- Ga7CuTe9 [P1], middle pair: DFT-PBEsol shortest distance between the two Cu atoms 2.727 Å
- Ti2NbPd8(100) surface [C2/m, no. 12], film thickness 13.2 Å: DFT (LDA) work function 4.02 eV
- Ca4Ir(001) surface [I41/amd, no. 141], film thickness 4.0 Å: r2SCAN+SOC work function 2.61 eV
- MgZn3S4 [Cm, no. 8]: DFT-r2SCAN lattice constant a 14.28 Å, lattice constant b 3.857 Å, lattice constant c 6.686 Å
- V2Sn [I4/mmm, no. 139]: mBEEF (remark: doubtful: it includes the strain energy of another functional's geometry) formation energy -0.14 eV/atom
- Ti3InN [Cmmm, no. 65], boron atom occupying a nitrogen lattice site (B_N), substitution level 1/6: DFT-r2SCAN density of states within about 0.4 eV of the Fermi level 0.637 states/eV per atom
- La2Ir(10-10) surface [P-3m1, no. 164], film thickness 14.6 Å: DFT-r2SCAN mean distance to the nearest neighbour 2.807 Å, distance between the film's outermost nuclei 12.80 Å, shortest distance between two atoms 2.720 Å
- Ag3Cu4 [I4mm, no. 107]: DFT-PBEsol density of states within about 0.4 eV of the Fermi level 0.287 states/eV per atom
- HfTiV3Mo2 [C2/m, no. 12]: PET-MAD-S 1.6 (machine-learned potential) shear modulus (Hill average) 30.33 GPa, Young's modulus (Hill average) 85.31 GPa, highest zone-centre vibration of the computed cell 255.9 cm⁻¹, energy of mixing from Ti2V3Mo2 and Hf2V3Mo2 in the R-3m structure 5.801 meV/atom, Poisson's ratio (Hill average) 0.406, longitudinal speed of sound in a polycrystal 4.713 km/s
- CaCuO2 [P4/mmm, no. 123], fluorine atom occupying an oxygen lattice site (F_O), substitution level 1/16: DFT-r2SCAN substitution energy -1.37 eV
- In2Ga4PAs5 [P3m1, no. 156], lead atom occupying an indium lattice site (Pb_In) (next to 1 As and 3 P), dopant: Pb, 25%: r2SCAN+rVV10 (remark: doubtful) net spin moment of the cell 0.444 μB, largest spin moment on one atom 0.112 μB
- ZrGaAl2 [P4/mmm, no. 123], neutral native zirconium interstitial (Zr_i), 32-atom cell, chemical potentials of the pure elements: LAK (remark: doubtful: it includes the strain energy of another functional's geometry) formation energy 2.81 eV
- Cu5Al [P-62m], (10-10) surface, 7.6 Å film: r2SCAN+D4 calculated band gap 0.00 eV
- Hf2Ni4ZnAl [P-3m1]: DFT (LDA) density of states within about 0.2 eV of the Fermi level 0.649 states/eV per atom
- C3N2H4I [C2/m, no. 12], two-dimensional (2D) nanosheet, N = 2 layers: HSEsol calculated band gap 3.70 eV
- Sc2SeSTe [Cm, no. 8]: r2SCAN+rVV10 (remark: doubtful) electron effective mass 0.53 m_e